DFT results

With RPBE, we obtain for Re4/Ti(0001) (unreacted adsorbed state) (remark: the same calculation in r2SCAN+rVV10 missed its lab check; the slab's magnetism may be an artefact) a heaped or upright minus flat-lying energy difference of 2.01 eV.
Calculations on initially unpassivated iridium (100) surface with nitrogen adsorbed to an areal density of 6.8 atoms/nm² (periodic surface cell, 1.18 nm² in area) with r2SCAN+rVV10 (remark: from a provisional projection) yield a mean ICOHP for N-Ir pairs where the added N binds to 3 Ir of -5.03 eV and a mean BO(N–Ir) by ICOBI, added N bonded to 3 Ir of 0.70.